DFT results

r2SCAN-D4//PBE0-D3(BJ) gives the gas-phase reaction SbH2(vinyl) → SbH + C2H4 (remark: not checked against measurements; the products need a change of spin) a ΔH^‡(298 K), single step of 120.9 kJ mol⁻¹.

HSE06-D3(BJ)//r2SCAN+rVV10 with a ωB97M-V cluster correction predicts that the etch step (*N)2SiF2 + HF(g) + H2O(g) → (*N)SiF3 + *NH + H2O(g) (HF breaking the Si-N back bond, with H2O as the proton's relay; once the site has reacted with 1 HF) on amorphous Si3N4 with 4.3 NH2 and 4.3 NH per nm² (at the Si that starts bonded to F at 1.59, F at 1.61, N at 1.73 and N at 1.75 Å, whose 1.73 Å bond breaks, 1.16 nm² cell) (remark: not checked against measurements; one patch of a glass that a learned potential made; one site of one small amorphous model; the surface is metastable, as it has a lower form) has an energy of co-adsorption of both molecules prior to reaction (exothermic negative) of -1.01 eV.

harmonic transition-state theory on r2SCAN+rVV10//rev-vdW-DF2 predicts that the reaction CH2NH2* → CH2* + NH2* on Co/Si-terminated CoSi(100) (remark: the same calculation in rev-vdW-DF2 missed its lab check on barriers; the slab's lower magnetic state isn't used) has a log10 k_fwd (s⁻¹) at 200 °C of 3.7, a log10 k_fwd (s⁻¹) at 300 °C of 5.5 and a log10 k_fwd (s⁻¹) at 400 °C of 6.8.

r2SCAN+rVV10 predicts that wurtzite GaN with 8.33% Mg and 8.33% Ti on the cation sublattice (zero stress, single Ga40Mg4Ti4N48 SQS, monodomain state) (remark: not checked against measurements) has a C11 of 332 GPa, a C12 of 136 GPa, a C13 of 105 GPa, a C33 of 341 GPa and a C44 of 88 GPa.

r2SCAN+rVV10 predicts that cluster of 4 Ni atoms on Ag(111) (unreacted with the surface) (remark: this method missed its lab check) has an energy of the heaped or upright form less the flat-lying form of -0.03 eV.

B2GP-PLYP-D3(BJ)//ωB97X-D3(BJ) gives gaseous RhCp(CNMe) (name: (cyclopentadienyl)(methyl isocyanide)rhodium) (remark: not checked against measurements; a ground state's spin is unsure; spin-contaminated) an adiabatic electron affinity (AEA) of 1.28 eV.

HSE06 ΔSCF on r2SCAN geometries gives a Ga atom (neighbours O at 1.81, 1.89, 1.95 and 2.17 Å; H at 1.58 Å; nearest metal Zn at 2.88 Å; 1.58 Å from the defect) at interstitial H (charge -1; as H on metal; nearest metals Ga at 1.6 Å, Ga at 2.2 Å, In at 2.2 Å, Ga at 2.8 Å and Zn at 3.0 Å) in a-InGaZnO4 (cooling rate 270 K/ps) (remark: not checked against measurements; a learned potential made the glass; usually not the lowest form at this charge; without the cell's charged background, about 0.2 eV higher per unit of positive charge) a core-electron binding energy shift ΔCEBE of Ga 2p from the Ga mean in the defect-free film of -0.36 eV.

ωB97M-V/SMD//B3LYP-D4 gives the aqueous-phase hydrolysis of the Hf-O linkage by water in the Hf(OH)3-OHf(OH)3 cluster representing HfO2 (neat H₂O, hydrolytic route, 3 added explicit H₂O) (remark: this method missed its lab check; includes the metal's uptake of water; the metal may hold too few waters; forms with a further bridge, which can be much lower, were left out) an electronic energy of the reactant complex relative to the isolated reactants of -167.8 kJ mol⁻¹, a classical barrier height for Hf–O bond rupture relative to separated reactants of -108.0 kJ mol⁻¹ and an electronic energy of the product complex relative to the isolated reactants of -121.0 kJ mol⁻¹.

ωB97M-V without VV10//ωB97X-D3(BJ) predicts that gaseous RuI4 (name: ruthenium tetraiodide) (remark: not checked against measurements) has a mean electronic polarisability at zero frequency of 29.5 Å³.

rev-vdW-DF2 predicts that PhSH adsorbed on W(110), with half a layer of O in threefold hollows (2×1) (molecularly adsorbed at 0.88 per nm²) (remark: not checked against measurements) has a ΔE_ads (negative means binding) of -1.18 eV.

PBE0-D3(BJ) predicts that the gas-phase reaction NbF4(OMe) → NbF4 + OMe (remark: not checked against measurements) has a BDE_298 of 363.2 kJ mol⁻¹ and a reaction entropy at a temperature of 298 K and a pressure of 1 bar of 175 J/(mol K).

scalar-relativistic LDA gives a pair of neutral P and Pt atoms in vacuum (zero of energy at infinitely separated atoms, lowest electronic state obtained) (remark: not checked against measurements; lacks spin-orbit coupling, which matters here) an interatomic potential at 1 Å of 120.6 eV, an interatomic potential at 1.1 Å of 72.88 eV, an interatomic potential at 1.2 Å of 42.79 eV, an interatomic potential at 1.3 Å of 23.96 eV, an interatomic potential at 1.4 Å of 12.04 eV and an interatomic potential at 1.5 Å of 4.496 eV.

r2SCAN-D4//ωB97X-D3(BJ) predicts that dissociative ionization of gaseous SeOF into SeF + O⁺ + 2 e⁻ by electron impact (remark: not checked against measurements) has a thermodynamic energy threshold E_thr at 0 K of 18.31 eV.

scalar-relativistic Hartree-Fock predicts that a pair of neutral Cr and Ru atoms in vacuum (zero of energy at infinitely separated atoms, lowest electronic state obtained) (remark: not checked against measurements) has an interatomic potential at 0.6 Å of 978.5 eV, an interatomic potential at 0.7 Å of 534.5 eV, an interatomic potential at 0.8 Å of 299.4 eV, an interatomic potential at 0.9 Å of 174.9 eV, an interatomic potential at 1 Å of 105.6 eV and an interatomic potential at 1.1 Å of 64.92 eV.

PW6B95-D3(BJ)//ωB97X-D3(BJ) predicts that the gas-phase silylation reaction Ti(CH3)Cl3 + SiH4 → Ti(SiH3)Cl3 + CH4 (remark: not checked against measurements) has an enthalpy barrier at 298 K with respect to the free reactants on the singlet potential energy surface of 112.8 kJ mol⁻¹.

r2SCAN + T-matrix and Boltzmann transport predicts that P on O's site in monoclinic HfO2 in P21/c (threefold O site, charge +5, P relaxed off the site, like an interstitial beside a vacancy, no free-carrier scattering, 1e20 defects/cm³, axes a < b < c) (remark: this method missed its lab check on dopants that give free carriers; the defect's scattering is probably a little low; the host's anharmonic force constants fit less well than usual) has an a-axis phonon thermal conductivity at room temperature of 8.89 W m-1 K-1, a b-axis lattice thermal conductivity κ_lat at room temperature of 9.57 W m-1 K-1 and a phonon thermal conductivity normal to the (001) plane at room temperature of 7.81 W m-1 K-1.